Relaxed structures from a DFT study of interstitial B in Ge4Se3S (P-1)

They can include metastable forms and reference structures, such as a clean host or a free molecule. Learned potentials proposed many of the starting structures, and made any amorphous part.

A periodic cell (BGe32S8Se24, charge +1), relaxed in r2SCAN+rVV10 with forces of up to 0.17 eV/Å left:
65
Lattice="-11.7588 0.0165 -0.0215 3.5389 -2.9523 -10.8487 -3.7098 -11.5476 0.0072" pbc="T T T"
Ge -10.9 -14.121 -10.27
Ge -5.947 -13.31 -9.682
Ge -7.009 -7.712 -9.625
Ge -1.049 -7.621 -9.566
Ge -3.456 -10.53 -9.469
Ge -9.321 -10.712 -9.352
Ge -4.453 -4.83 -9.38
Ge 1.496 -4.789 -9.385
Se -9.481 -8.142 -9.255
Se -3.562 -7.997 -9.25
Se -6.012 -10.813 -9.243
Se -7.007 -5.063 -9.174
Se -1.055 -5.077 -9.242
Se -8.453 -13.825 -9.113
Se -2.242 -13.753 -9.089
Se -0.113 -11.164 -9.046
B -12.042 -13.181 -8.787
S -3.062 -10.853 -7.068
Se -0.652 -7.966 -7.051
Se -6.526 -7.946 -7.101
Se -1.802 -2.161 -7.134
S -8.861 -10.899 -6.988
S -9.912 -5.197 -7.049
S -4.01 -5.137 -7.047
Se -7.664 -2.215 -6.925
Ge -1.629 -4.696 -6.753
Ge -6.462 -10.485 -6.714
Ge -9.883 -7.617 -6.744
Ge -3.994 -7.56 -6.745
Ge -3.039 -13.251 -6.629
Ge -0.704 -10.469 -6.601
Ge -7.565 -4.764 -6.629
Ge -8.842 -13.284 -6.516
Ge -8.898 -1.23 -4.396
Ge -10.188 -9.747 -4.166
Ge -2.043 -6.927 -4.152
Ge -11.284 -4.011 -4.201
Ge -4.423 -9.707 -4.149
Ge -7.9 -6.947 -4.15
Ge -5.425 -3.976 -4.117
Ge -3.14 -1.186 -4.137
Se -10.117 -12.289 -3.888
Se -4.338 -12.275 -3.938
S -2.014 -9.349 -3.88
Se -11.267 -6.545 -3.883
S -8.893 -3.653 -3.886
S -7.809 -9.368 -3.817
Se -5.385 -6.515 -3.848
S -3.042 -3.596 -3.813
Se -9.337 -0.762 -1.951
Se -10.753 -9.386 -1.659
Se -8.353 -6.458 -1.663
Se -11.805 -3.616 -1.697
Ge -13.26 -9.806 -1.569
Se -4.863 -9.385 -1.634
Se -2.459 -6.504 -1.641
Se -5.945 -3.604 -1.637
Se -3.502 -0.702 -1.646
Ge -8.486 -3.914 -1.488
Ge -0.048 -1.097 -1.477
Ge -7.373 -9.714 -1.443
Ge -10.857 -6.836 -1.378
Ge -2.572 -3.959 -1.435
Ge -6.009 -1.084 -1.351
Ge -4.958 -6.863 -1.343

A periodic cell (BGe32S8Se24, charge -1), relaxed in r2SCAN+rVV10 with forces of up to 0.12 eV/Å left:
65
Lattice="-11.7588 0.0165 -0.0215 3.5389 -2.9523 -10.8487 -3.7098 -11.5476 0.0072" pbc="T T T"
Ge -11.798 -13.345 -9.523
Ge -1.067 -7.679 -9.475
Ge -6.949 -7.528 -9.491
Ge -4.485 -4.809 -9.468
Ge -5.908 -13.426 -9.437
Ge 1.259 -4.718 -9.384
Se -2.564 -13.684 -9.282
Ge -3.534 -10.601 -9.319
Se -9.475 -7.722 -9.259
Se -1.275 -5.142 -9.336
Se -8.368 -13.865 -9.154
Se -0.117 -10.82 -9.174
Ge -9.342 -10.299 -9.237
Se -3.57 -8.049 -9.202
Se -6.997 -5.036 -9.172
Se -6.066 -10.916 -9.052
S -3.986 -5.221 -7.098
S -3.011 -10.901 -6.986
Se -0.632 -7.986 -6.969
Se -6.484 -7.876 -6.968
S 1.228 -4.893 -7.018
Se -1.682 -2.318 -6.978
Se -7.725 -2.119 -7.045
S -9.137 -10.177 -6.893
Ge -2.893 -13.353 -6.756
Ge -1.264 -4.848 -6.757
Ge -8.854 -13.242 -6.687
Ge -12.367 -10.51 -6.706
Ge -3.98 -7.612 -6.703
Ge -9.887 -7.309 -6.726
Ge -7.642 -4.747 -6.718
Ge -6.797 -10.392 -6.57
Ge -5.441 -4.013 -5.755
Ge -3.158 -1.365 -4.197
Ge -9.039 -1.14 -4.212
Ge -4.381 -9.791 -4.132
Ge -10.285 -9.681 -4.148
Ge -2.022 -6.96 -4.078
Ge -7.814 -6.838 -4.085
Ge -11.348 -4.005 -4.132
Se -10.218 -12.249 -3.94
S -8.966 -3.58 -3.9
Se -4.377 -12.354 -3.834
S -2.004 -9.384 -3.761
S -7.869 -9.259 -3.789
Se -11.232 -6.528 -3.778
B -4.905 -4.391 -3.745
Se -5.198 -6.468 -3.647
S -3.079 -3.828 -3.614
Se -5.876 -3.661 -2.007
Se -9.465 -0.708 -1.67
Se -3.585 -0.703 -1.713
Se -10.777 -9.381 -1.605
Se -4.906 -9.429 -1.631
Se -8.303 -6.451 -1.589
Ge -8.389 -3.916 -1.572
Se -11.786 -3.602 -1.629
Se -2.356 -6.585 -1.496
Ge -6.05 -1.152 -1.491
Ge -13.306 -9.731 -1.406
Ge -7.442 -9.718 -1.426
Ge -10.813 -6.846 -1.264
Ge -0.2 -1.09 -1.323
Ge -2.511 -4.059 -1.215
Ge -4.865 -6.934 -1.136
